Simulation summary

C14F8S2 (P2_1/c, No. 14) by PBEsol+D3 (remark: doubtful: it includes the strain energy of another functional's geometry) → formation energy -0.54 eV/atom
ordered GaP0.25As0.25Sb0.5 (Amm2, No. 38), at 1 GPa by B3PW91 → calculated band gap 1.10 eV
strontium dioxide (Pnma, No. 62), +1.6% biaxial strain in the (001) plane, other dimensions held by HSE06 → reflectance at 589 nm 6.195 %, refractive index at 589 nm 1.663, extinction coefficient at 589 nm 0.000, refractive index at 193 nm 1.831, extinction coefficient at 193 nm 0.157
SnSi5Ge6 (P3m1, No. 156) by PET-OMat-S (machine-learned potential) (remark: without LO-TO splitting) → highest zone-center phonon frequency 452 cm-1
AgCu3 (P6_3/mmc, No. 194) by LDA (remark: doubtful: it includes the strain energy of another functional's geometry) → formation energy 0.09 eV/atom
CoAg2SiTe4 (I-4, No. 82) by PET-OMat-S (machine-learned potential) (remark: not the ground state) → shear modulus (Hill average) 13.04 GPa, Young's modulus (Hill average) 35.65 GPa, elastic constant C11 55.33 GPa, elastic constant C12 38.65 GPa, elastic constant C13 39.28 GPa, elastic constant C33 55.77 GPa
Sn2Ga3PdCa3 (P-62m, No. 189) by AM05 (remark: doubtful) → density of states within about 0.2 eV of the Fermi level 0.343 states/eV per atom
Ni3CoCa2 (C2/m, No. 12), +3.6% uniaxial strain along [010] by r2SCAN → net magnetic moment 0.03 μB/atom